r²SCAN run on As4 Ni2 Sr1 (Fddd) finished: bulk elastic modulus = 80 GPa
r²SCAN run on As1 Ho1 (Fm3̄m) finished: bulk elastic modulus = 85 GPa
r²SCAN run on Ba1 Br6 Sr2 (P3̄1m) finished: bulk elastic modulus = 20 GPa
r2SCAN+U run on Ba1 Fe1 O6 Te1 (P312) finished: bulk elastic modulus = 93 GPa
r²SCAN run on Heusler Ni₂MnSb (Fm3̄m) finished: bulk elastic modulus = 149 GPa
r²SCAN run on coesite (SiO2) (C2/c) finished: bulk elastic modulus = 105 GPa; vs observed: bulk modulus 96.9 GPa (coesite, 298 K)
r²SCAN run on Al3 Pt5 (Pbam) finished: bulk elastic modulus = 221 GPa
r²SCAN run on Cl4 In2 Mg1 (Pbam) finished: bulk elastic modulus = 13 GPa
r²SCAN run on As1 Mn1 Pd1 (Pnma) finished: bulk elastic modulus = 116 GPa
r²SCAN run on Li5 S8 Zr3 (R3̄m) finished: bulk elastic modulus = 57 GPa
r²SCAN run on Ca1 O3 Sr2 (Fddd) finished: bulk elastic modulus = 99 GPa
r²SCAN run on Ca2 Co1 Ge4 Ru3 (P4̄m2) finished: bulk elastic modulus = 107 GPa
r²SCAN run on alpha-ZnCl₂ finished: bulk elastic modulus = 10 GPa; vs observed: ZnCl2 (distorted CdI2 type): bulk modulus 45 GPa (high-pressure form)
r2SCAN+U run on Hg1 Mo1 O4 (C2/c) finished: bulk elastic modulus = 72 GPa
r²SCAN run on KCu2Sb2 (C2/m) finished: bulk elastic modulus = 45 GPa
r2SCAN+rVV10 run on As2 Ba1 Ca2 (P3̄m1) finished: bulk elastic modulus = 40 GPa
r2SCAN+U run on Ba1 Er2 Ni1 O5 (Immm) finished: bulk elastic modulus = 152 GPa
r²SCAN run on H9 K1 Mg3 Rb2 (P6₃/mmc) finished: bulk elastic modulus = 32 GPa
r²SCAN run on LiC5H3O4N2·H2O (P1) finished: bulk elastic modulus = 22 GPa
r²SCAN run on Mg2 Pd1 Sr1 (Cmcm) finished: bulk elastic modulus = 38 GPa
r²SCAN run on Ga1 Mn2 Pt5 (Cmmm) finished: bulk elastic modulus = 208 GPa
r²SCAN run on Co8 Hf1 Mn1 Ti2 (R3m) finished: bulk elastic modulus = 178 GPa
r2SCAN+rVV10 run on Au2 Br1 Cl3 (P1̄) finished: bulk elastic modulus = 15 GPa
r2SCAN+U run on Li5 Ni5 O12 Sn2 (C2) finished: bulk elastic modulus = 142 GPa